DFT (PBE) gives Ba3Sn2O7 (I4/mmm) (remark: without LO-TO splitting) a top zone-centre optical mode of 616 cm⁻¹.

DFT (PBEsol) predicts that matlockite-type BaFBr (P4/nmm, No. 129) ([110] axis strained uniaxially by +2.4%) (remark: without LO-TO splitting) has a top zone-centre optical mode of 259 cm⁻¹.

non-SCC DFTB+LJ (tight binding) gives a two-dimensional (2D) nanosheet of C (carbon) (uniaxial ΔL/L0 = -1% along the in-plane direction orthogonal to a shortest lattice vector) (remark: doubtful: the k-mesh, or the interpolation on it, may be too coarse; without LO-TO splitting) a top zone-centre optical mode of 1800 cm⁻¹.

PET-OMAD-S (machine-learned potential) gives orthorhombic Mg2PbSnS4 (Cmmm, No. 65) (remark: without LO-TO splitting) a top zone-centre optical mode of 271 cm⁻¹.

PET-OMat-S (machine-learned potential) gives hexagonal Co2PI (P-6m2, No. 187) (remark: without LO-TO splitting) a top zone-centre optical mode of 332 cm⁻¹.

DFT (PBEsol) gives Pb4SSe3 (P4/mmm) (-4.5% uniaxial strain along [001], other dimensions held) (remark: without LO-TO splitting) a top zone-centre optical mode of 222 cm⁻¹.

AM05 gives tetragonal Rb3K3Ag2O2 (P-4m2, No. 115) (remark: without LO-TO splitting) a top zone-centre optical mode of 271 cm⁻¹.

DFT (PBEsol) gives tetragonal In2AlSb3 (I-4m2, No. 119) (remark: without LO-TO splitting) a top zone-centre optical mode of 304 cm⁻¹.